pristine Cu(111) after an uptake of 9.1 H atoms nm⁻², recoil ejection of Cu from the surface, kick along the outward normal to the Cu atom, which has 9 Cu-Cu and 2 Cu-H bonds to the surface and lies 0.93 Å below the highest atom, 0.66 nm² cell at 0 K by DFT (r2SCAN) -> mean length of its Cu-Cu bonds to the surface before the kick 2.54 Å, mean length of its Cu–H bonds with the surface prior to the kick 1.73 Å, initial Bader charge of the Cu recoil atom 0.17 e, mean Bader charge ⟨q_Cu⟩ of its bonding partners before the recoil 0.07 e, mean Bader charge ⟨q_H⟩ of its bonding partners before the recoil -0.26 e
SiH3CH3* → SiH2CH3* + H* on NbSi2(10-12), Si-terminated, 7.8 CH3O nm⁻² precoverage, 1.53 nm² cell by rev-vdW-DF2 (remark: this method missed its lab check on clean surfaces' barriers; the surface itself rearranges; an adsorbed state may be short-lived; the layer rearranges into a higher form than its reference, and a lower one may exist; the barrier may be far too high, as the top wasn't joined to the reactant; no saddle, as the path falls straight to the products) -> proposed-path barrier height above the adsorbed initial state 1.14 eV, maximum of the proposed path's energy profile (separately adsorbed products set to zero) 0.70 eV
zinc-blende CdTe, As–As defect pair (As_Te–As_Te), charge +2, atom: Cd with 1 As at 2.63 Å and 3 Te at 2.73 to 3.23 Å, 2.6 Å from the defect by PBEsol ΔSCF on r²SCAN geometries (remark: such values missed their lab check, which had only other elements) -> Cd 3d core-level shift relative to the perfect crystal 0.60 eV
gaseous WF6(NMe3), name: hexafluoro(trimethylamine)tungsten by G0W0@ωB97X-D3(BJ)//ωB97X-D3(BJ) (remark: not checked against measurements) -> binding energy of occupied level 7, counted from the highest, with levels of like energy grouped 14.5 eV, binding energy of occupied level 8, counted from the highest, with levels of like energy grouped 14.9 eV, binding energy of occupied level 9, counted from the highest, with levels of like energy grouped 15.2 eV, binding energy of occupied level 10, counted from the highest, with levels of like energy grouped 15.4 eV, binding energy of occupied level 11, counted from the highest, with levels of like energy grouped 15.8 eV, binding energy of occupied level 12, counted from the highest, with levels of like energy grouped 16.7 eV
interstitial Zr in amorphous InGaZnO4, Fermi level at mid-gap by PBEsol on r²SCAN geometries (remark: not checked against measurements; a learned potential made the glass; the cell was lower at charge +3, which isn't counted) -> energetically favoured charge state 4 e
anatase (TiO2), vanadium replacing Ti, net spin 1 μB at charge +2 and 0 μB at charge +1 by hybrid DFT (HSE06) (remark: the same atoms are lower as another defect; such energies were too low in their lab check) -> classical (Franck-Condon) emission energy for radiative electron capture at charge +2 1.54 eV
gaseous [InF3]2, name: indium trifluoride dimer by binary-encounter-Bethe (BEB) theory on G0W0 levels//ωB97X-D3(BJ) (remark: not checked against measurements) -> total electron impact ionisation cross-section at 15 eV 0.0699 Å², total electron impact ionisation cross-section at 20 eV 2.07 Å², total electron impact ionisation cross-section at 30 eV 5.96 Å², total electron impact ionisation cross-section at 50 eV 10.8 Å², total electron impact ionisation cross-section at 70 eV 13.0 Å², total electron impact ionisation cross-section at 100 eV 14.1 Å²
bare Ru(0001), C atom (in C2H6N; bonded to 3 H and N; C-N 1.44 Å) of the adsorbed product of the step Ta(NMe2)5 → Ta(NMe2)4* + NMe2*, coverage 0.99 per nm² by RPBE ΔSCF on r²SCAN+rVV10 geometries (remark: not checked against measurements; the product may have lower forms) -> C 1s BE shift (adsorbate-free surface WF added, ref. C bonded to 3 H and N in PDMAT gas) -0.27 eV
Al1 Pt1 (P213), unsupported (100) film with a thickness of 1.22 nm, made, 10 atomic layers, both faces Al/Pt-terminated and cut 0.92 Å above the next Al/Pt layer, with 4.2 N atoms/nm² adsorbed in an ordered layer on the top face by PBEsol on rescaled r²SCAN geometries (remark: this method missed its lab check on elements' work functions) -> average work function of the top and bottom surfaces 4.95 eV
the reaction CH3C(CH3)N* → CH3C(CH2)N* + H* on Al-terminated NiAl(100) by harmonic transition-state theory on r²SCAN+rVV10//rev-vdW-DF2 (remark: the same calculation in rev-vdW-DF2 missed its lab check on barriers) -> log10(k_f/s⁻¹) at 200 °C 2.8, log10(k_f/s⁻¹) at 300 °C 4.3, log10(k_f/s⁻¹) at 400 °C 5.4, log10(k_rev/s⁻¹) at 300 °C, per site at unit coverages 0.2
F-terminated m-HfO2(-111) (18.3 F nm⁻²), top Hf atom (originally bonded to 6 F; already out on the surface, 6.3 Å from its lattice site) carrying 1 Me2amd (the surface has 1 F fewer; Me2amd = N,N'-dimethylacetamidinate), in a rebuilt form of the surface, 1.31 nm² cell by r²SCAN+rVV10 (remark: the surface has many rebuilt forms, and lower ones may exist; the surface is metastable, as it has a lower form) -> QTAIM charge of the Hf atom 2.75 e, overall QTAIM (Bader) charge of the ligands -0.42 e, outward movement of the Hf atom -0.64 Å, minimum Hf-surface bond length 2.14 Å, remaining surface coordination of the Hf atom, ligands excluded 4
β-Ga2O3 (C2/m), Sn on Ga's site next to interstitial O, charge 0, spin 1/2, on the Ga site with 6 O at a mean 2.00 Å, about C1 symmetry, nucleus: Sn with 7 O at 2.04 to 2.20 Å, part of the defect, 2.2 Å from the atom with the most spin by hybrid DFT (HSE06) (remark: this charge is never the stable one; the isotropic part lacks core polarization) -> Fermi contact term of the ¹¹⁹Sn hyperfine interaction 380 MHz, ¹¹⁹Sn dipolar hyperfine coupling T (A∥ = a_iso + 2T) 12.6 MHz
reaction Ti(CH3)Cl3* → TiCl3* + CH3* on Al-terminated γ-TiAl(110) precovered with 8.8 H per nm², 1.37 nm² cell by harmonic transition-state theory on rev-vdW-DF2 (remark: this method missed its lab check on clean surfaces' barriers; may be too fast, as any rise to the separated fragments isn't counted) -> log10(k_f/s⁻¹) at 200 °C 5.1, log10(k_f/s⁻¹) at 300 °C 6.6, log10(k_f/s⁻¹) at 400 °C 7.7, log10 of the probability of reaction per impinging gas molecule at 300 °C, provided the layer does not block it 0.0
second intermediate in the aqueous oxidation of the Si-Si bond of SiHF2-SiH3 (a cluster model of silicon) by H2O2 with F⁻, 3 further explicit waters, etchant at 1 mol/L, its parts already together, multistep oxidation; at this point: adduct by ωB97M-V/SMD//B3LYP-D4 -> Wiberg bond index of the Si–Si bond to the leaving group 0.88, IAO charge on the central Si atom 1.32 e, q_IAO(leaving Si) 0.28 e, Wiberg index of the Si–O bond just formed 0.52
In at the Σ11 (113)[1-10] symmetric tilt grain boundary in bcc Mo, one solute atom per 0.99 nm² by DFT (r2SCAN) (remark: this method missed its lab check) -> solute segregation energy to the lowest-energy site from a substitutional site in bulk Mo (negative if bound) -1.53 eV
reaction of [Ru(C5H7O2)(H2O)4]²⁺ with C5H7O2⁻ in water to give [Ru(C5H7O2)2(H2O)2]⁺ and 2 H2O, ligand, in any protonation state: acetylacetonate by PBE0-D3(BJ)/SMD//B3LYP-D4 with no outer waters (remark: the same calculation in ωB97M-V/SMD missed its lab check; the method's mean absolute error on like measurements is 10.0 log units) -> decadic logarithm of the complexation constant at 25 °C 24.6
NiO (bulk) (Fm-3m), etch reaction NiO(s) + 2 HCl(g) + 2 CO(g) → NiCl2(CO)2(g) + H2O(g) by HSE06-D3(BJ)//r²SCAN+rVV10 (remark: only r2SCAN+rVV10 has a lab check's verdict) -> overall reaction energy per removed atom -0.51 eV
gaseous MoClI, name: chloroiodomolybdenum by binary-encounter-Bethe (BEB) theory on G0W0 levels//ωB97X-D3(BJ) (remark: not checked against measurements) -> total electron impact ionisation cross-section at 70 eV 14.8 Å², total electron impact ionisation cross-section at 100 eV 13.9 Å², total electron impact ionisation cross-section at 200 eV 10.5 Å², total electron impact ionisation cross-section at 500 eV 5.92 Å², total electron impact ionisation cross-section at 1000 eV 3.53 Å²
bare Pd(111), surface Pd atom (bonded to 9 Pd, and to C of the adsorbate; 0.1 Å above the adsorbate-free surface's top heavy atom; one of 2 alike) beside intact adsorbed aniline, coverage 0.95 per nm² by RPBE ΔSCF on r²SCAN+rVV10 geometries (remark: its lab check passed, but had no case like this) -> E_B(Pd 3d5/2) (E_F = 0, calibrated to one experimental line) 335.43 eV, Pd 3d5/2 chemical shift referenced to the substrate's own Pd 3d5/2 line 0.34 eV
InGaZnO4 (R3m) with Nb on 11.1% of the In sites (1.4×10²¹ cm⁻³), crystal with Ga and Zn in separate layers, periodic array of neutral dopants, at the undoped r2SCAN lattice, site symmetry m, no spin-orbit coupling by HSE06 on r²SCAN geometries (remark: not checked against measurements; another form is close in energy, and other methods may prefer it; unreliable, as the coarse k-mesh may polarize the carriers falsely) -> minority-spin VBM minus majority-spin VBM 0.001 eV, difference in conduction band edge energy between spin channels (minority minus majority) -0.055 eV
Ta2O5 model cluster TaO(OH)2-OTaO(OH)2 at the first transition state of its tantalum–oxygen bond cleavage by H3PO4 in aqueous medium, no further explicit waters, etchant at 1 mol/L, a path on which the metal first binds the new group; at this point: Ta-O forms by B3LYP-D4/C-PCM -> internuclear distance of the scissile Ta–O bond to the leaving group 1.923 Å, magnitude of the imaginary vibrational frequency 30 cm⁻¹, forming Ta–O bond distance 3.388 Å, angle θ between the incipient bond and the bond to the leaving group (LG) 70 deg
Ge diffusion along the coincidence interface of Cu(111) with N-terminated WC-type TaN(0001), matched at 4:3 surface cells, rotated by 30°, TaN strained by -0.6% and -0.6% by DFT (r2SCAN) (remark: this method missed its lab check; an idealized interface) -> E_seg relative to the most stable bulk Cu site (negative = bound) -0.02 eV
Si(100)-(2×1) with the dangling bond of every dimer atom saturated by one H, C atom (in C5H7CuO2; bonded to O and 2 C; one of 2 alike) of the adsorbed product of the step Si-H* + Cu(acac)2 → Si-Cu(acac)* + Hacac, coverage 0.85 per nm² by PBEsol ΔSCF on r²SCAN+rVV10 geometries (remark: its lab check passed, but had no case like this; the product may have lower forms; less sure, as electrons probably drifted into a level that the hole pulls down) -> C 1s binding energy (referenced to the vacuum level of the adsorbate-free surface, calibrated to one measured line) 291.09 eV
O interstitial near the amorphous HfO2/amorphous Al2O3 interface, 3.2 Å into the amorphous HfO2 from interface 2, bonded to 1 Al + 1 Hf + 1 O at charge +2, bonded to 1 Al + 2 Hf at charge -2 by HISS (remark: one site in one model; the same calculation in HSE06 missed its lab check) -> E_t − E_v (+1/0), a-HfO2 1.71 eV
GaN(10-10), with one OH on each top Ga and one H on each top N, etch step *NH + HF(g) → F (on 1 Ga) + *NH-H (HF splitting its H-F bond), 0.99 nm² cell by r²SCAN+rVV10 -> N-H distance at the transition state (a bond that the reaction forms) 1.18 Å, scissile F–H bond length in the transition structure 1.24 Å, lower limit on the imaginary-mode frequency ν_i at the saddle point 354 cm⁻¹
Bi3SbTe6 (R-3m), Ge on Te's site, an ordered alloy, on the 6c site with 3 Bi neighbours at a mean 3.07 Å by r²SCAN+rVV10 with HSE06 band edges (remark: a charge may not be stable; spin-orbit coupling matters here, and is left out; this method missed its lab check) -> (4+/2-) transition level above the valence band 0.16 eV, (4+/2-) transition level below the conduction band 0.54 eV
a-In-Ga-O (cation ratio In:Ga = 2:1), In atom (bonded to 6 O at 2.06 to 2.47 Å), defect-free, quenched sample 3 by r²SCAN with semicore states (remark: such values missed their lab check, which had only other elements; a learned potential made the glass; the sign means little, as η is near 1) -> C_Q (e²qQ/h) of ¹¹⁵In 271 MHz
clean monoclinic HfO2(001) slab, Si atom (in C6H15O3Si; bonded to 3 O, and to O of the surface) of reacted Si(OEt)4 (split into C6H15O3Si (on Hf and O) and C2H5O (on Hf)), coverage 0.95 per nm² by r²SCAN ΔSCF on r²SCAN+rVV10 geometries (remark: its lab check passed, but had no case like this; the surface is metastable, as it has a lower form; other products may be lower) -> Si 2p3/2 binding energy (referenced to the vacuum level of the adsorbate-free surface, calibrated to one measured line) 108.86 eV
gas-phase abstraction Ni(Me-amd)2 + H → Ni(CH3NC(CH3)NCH2)(Me-amd) + H2, Me-amd: N,N'-dimethylacetamidinate by transition-state theory with Eckart tunneling on PBE0-D3(BJ)//ωB97X-D3(BJ) (remark: not checked against measurements; spin-contaminated) -> log10(k_∞/cm³ molecule⁻¹ s⁻¹) at 100 °C -9.2, log10(k_∞/cm³ molecule⁻¹ s⁻¹) at 200 °C -9.5, log10(k_∞/cm³ molecule⁻¹ s⁻¹) at 300 °C -9.7, log10(k_∞/cm³ molecule⁻¹ s⁻¹) at 400 °C -9.8
cubic Y2O3 (Ia-3), N–Al defect pair (N_O–Al_Y), charge 0, spin 1/2, on the Y site with 6 O at a mean 2.28 Å, about C1 symmetry, nucleus: Y with 5 O at 2.17 to 2.36 Å and 1 N at 2.56 Å, 2.56 Å from the atom with the most spin by DD-PBE0 on HSE06 geometries (remark: the isotropic part lacks core polarization) -> A_iso(⁸⁹Y) -12.8 MHz, ⁸⁹Y dipolar hyperfine coupling constant T (A∥ = A_iso + 2T) -3.75 MHz
aqueous-phase conversion of [TiO(OH)4]²⁻ to [TiO(C2H3NO2)(OH)2]²⁻ with uptake of one C2H5NO2 and release of 2 H2O, ligand, in any protonation state: acetohydroxamate by LC-ωPBE-D3(BJ)/SMD//B3LYP-D4 with no outer waters (remark: not checked against measurements, and ωB97M-V/SMD's mean absolute error on binding constants is 9.3 log units) -> log10 equilibrium constant (25 °C) 8.5
titanium interstitial in hydrogenated silicon nitride glass (SiN:H), 20 at.% hydrogen, charge +3, Fermi level at mid-gap, mean over cells' lowest sites by HSE06 on r²SCAN geometries (remark: not checked against measurements; the glass is a bond-switching model) -> solution energy referenced to the isolated Ti atom -2.50 eV